{"compound": "Mg₁₄CdZnO₁₆", "space_group": "P4/mmm, #123", "method": "r2SCAN", "isochoric specific heat at 298 K [J/(g K)]": 0.783}
{"compound": "CaSnB₂S₆", "space_group": "R3̄, #148", "method": "r2SCAN", "rms displacement along one axis at 298 K (Ca) [Å]": 0.115, "rms displacement along one axis at 298 K (Sn) [Å]": 0.096, "rms displacement along one axis at 298 K (B) [Å]": 0.101, "rms displacement along one axis at 298 K (S) [Å]": 0.122}
{"compound": "Sr₂GeTe₄", "space_group": "P2₁/m, #11", "method": "r2SCAN and r2SCAN+rVV10", "remark": "has imaginary modes", "electronic permittivity": 7.58, "refractive index": 2.75, "birefringence": 0.195, "reflectance below the gap": 0.218, "electronic polarisability [Å³ per formula unit]": 39.9, "highest polar longitudinal frequency [cm-1]": 246}
{"compound": "Ba₂YCr₃O₇", "space_group": "Pmmm, #47", "method": "r2SCAN+U", "highest phonon frequency [cm-1]": 722, "highest longitudinal phonon frequency at gamma [cm-1]": 673, "mean phonon frequency [cm-1]": 303, "Debye temperature of the mean phonon frequency [K]": 581, "widest phonon gap [cm-1]": 0, "zero point energy [meV/atom]": 56.3}
{"compound": "PtTe₂", "space_group": "P3̄m1, #164", "method": "r2SCAN+rVV10", "thermal pressure at 300 K (a) [MPa/K]": 2.0, "thermal pressure at 300 K (b) [MPa/K]": 2.0, "thermal pressure at 300 K (c) [MPa/K]": 1.5}
{"compound": "Sc3Mg3PdPt2", "space_group": "P-62m", "method": "PBEsol + SOC", "resistivity at 300 K (a) [μΩ cm]": 190, "resistivity at 300 K (c) [μΩ cm]": 68}
{"compound": "Sr₂ScO₃Cl", "space_group": "P4/nmm, #129", "method": "HSE06", "electronic permittivity": 3.43, "refractive index": 1.85, "birefringence": 0.002, "reflectance below the gap": 0.089, "electronic polarisability [Å³ per formula unit]": 12.5}
{"compound": "Ba₂LaRuO₆", "space_group": "C2/m, #12", "method": "r2SCAN", "rms displacement along one axis at 0 K (Ba) [Å]": 0.040, "rms displacement along one axis at 0 K (La) [Å]": 0.032, "rms displacement along one axis at 0 K (Ru) [Å]": 0.030, "rms displacement along one axis at 0 K (O) [Å]": 0.066}
{"compound": "MnPtSe₄", "space_group": "C2/m, #12", "system": "temperature: 300 K", "method": "r2SCAN+rVV10", "frequency below which heat is carried in 100 nm grains (50%) [cm-1]": 64, "frequency below which heat is carried in 100 nm grains (90%) [cm-1]": 118}
{"compound": "CaYAgSe₃", "space_group": "P2₁/m, #11", "system": "p-type carriers", "method": "HSE06 + SOC", "Seebeck coefficient at 300 K (doping 1e+18 per cm³) [μV/K]": 519, "Seebeck coefficient at 300 K (doping 1e+19 per cm³) [μV/K]": 323, "Seebeck coefficient at 300 K (doping 1e+20 per cm³) [μV/K]": 145, "Seebeck coefficient at 300 K (doping 1e+21 per cm³) [μV/K]": 18}
{"compound": "NiCuAuZn", "space_group": "Pmmm, #47", "method": "r2SCAN", "phonon energy below which half of the resistivity at 77 K lies [meV]": 12}
{"compound": "Ca₄NF₅", "space_group": "Immm, #71", "system": "temperature: 300 K", "method": "r2SCAN", "median free path (heat carriers) [nm]": 8.9, "median speed (heat carriers) [km/s]": 3.0, "median lifetime (heat carriers) [ps]": 3.0}
{"compound": "ordered Sn₀.₇₅Ge₀.₂₅Te", "space_group": "R3m, #160", "system": "Sn 3d5/2 core level", "method": "HSE06", "binding energy from the valence band top [eV]": 483.16}
{"compound": "SrSn4(PO4)6", "space_group": "R-3", "method": "r2SCAN", "rms displacement at 298 K (Sr, c) [Å]": 0.066, "rms displacement at 298 K (Sr, perpendicular to c) [Å]": 0.187, "rms displacement at 298 K (Sn, c) [Å]": 0.061, "rms displacement at 298 K (Sn, perpendicular to c) [Å]": 0.069, "rms displacement at 298 K (P, c) [Å]": 0.070, "rms displacement at 298 K (P, perpendicular to c) [Å]": 0.069}
{"compound": "kesterite Ag₂ZnGeS₄", "space_group": "I4̄, #82", "system": "temperature: 300 K", "method": "r2SCAN", "cubic forces at classical thermal displacements percent of harmonic": 22, "four phonon percent of heat carrying phonons scattering": 34, "tunnelling percent of conductivity": 16}
{"compound": "CoNi₇", "space_group": "Fm3̄m, #225", "method": "PBEsol", "phonon-limited resistivity at 300 K [μΩ cm]": 2}